Calculated properties

| compound | space group | method | shear modulus [GPa] | elastic modulus [GPa] |
|---|---|---|---|---|
| AgZnBeAlTe4 | Pc | r2SCAN+rVV10 | 24 | 62 |